amorphous In-Ga-Zn oxide (In:Ga:Zn = 1:3:6), Zn atom (bonded to 3 O; to 4 O without the defect; 1.92 Å from the defect) at an O vacancy (charge 0; the missing O was bonded to 1 Ga and 3 Zn; nearest metals Zn at 1.7 Å, Zn at 1.7 Å, Zn at 1.9 Å, Ga at 2.1 Å and Ga at 3.3 Å) by r2SCAN (remark: not checked against measurements; a learned potential made the glass; with the core hole its sign may differ) → initial-state Zn 1s core-level binding energy shift relative to the Zn average in the defect-free film 0.65 eV, defect-induced initial-state shift in the Zn 1s binding energy of the same atom 0.19 eV
amorphous In-Zn oxide (In:Zn = 1:5), Zn atom (bonded to 4 O; 3.68 Å from the defect) at interstitial H (charge -1; as H on metal; nearest metals Zn at 1.6 Å, Zn at 1.8 Å, Zn at 2.2 Å, Zn at 3.3 Å and Zn at 3.3 Å) by r2SCAN (remark: not checked against measurements; a learned potential made the glass; usually not the lowest form at this charge; includes a lasting rearrangement of the glass; without the cell's charged background, about 0.2 eV higher per unit of positive charge; with the core hole its sign may differ) → initial-state Zn 1s core-level binding energy shift relative to the Zn average in the defect-free film 0.04 eV, defect-induced initial-state shift in the Zn 1s binding energy of the same atom 0.11 eV
amorphous multicomponent oxide with In, Ga and Zn cations in a mole ratio of 5:1:6, Zn atom (bonded to 5 O; 3.88 Å from the defect) at an O vacancy with one H 2.6 Å away (charge -1; as H on metal; the missing O was bonded to 2 In and 2 Zn; the metals nearest to the vacant site are In at 1.6 Å, In at 1.9 Å, Zn at 2.6 Å, Zn at 2.7 Å and Zn at 2.9 Å) by r2SCAN (remark: not checked against measurements; a learned potential made the glass; it may ionize in a larger cell; metals trap two of the electrons, and in HSE06 such forms are almost never as stable as charge +1; without the cell's charged background, about 0.2 eV higher per unit of positive charge; with the core hole its sign may differ) → initial-state Zn 1s core-level binding energy shift relative to the Zn average in the defect-free film -0.59 eV, defect-induced initial-state shift in the Zn 1s binding energy of the same atom 0.09 eV
amorphous InZnO_x (In/Zn = 1/1), Zn atom (bonded to 4 O; 3.22 Å from the defect) at interstitial H (charge -1; as a hydroxyl; nearest metals Zn at 2.3 Å, In at 2.5 Å, Zn at 2.5 Å, Zn at 2.7 Å and In at 3.0 Å) by r2SCAN (remark: not checked against measurements; a learned potential made the glass; it may ionize in a larger cell; metals trap two of the electrons, and in HSE06 such forms are almost never as stable as charge +1; includes a lasting rearrangement of the glass; without the cell's charged background, about 0.2 eV higher per unit of positive charge; with the core hole its sign may differ) → initial-state Zn 1s core-level binding energy shift relative to the Zn average in the defect-free film -0.19 eV, defect-induced initial-state shift in the Zn 1s binding energy of the same atom 0.03 eV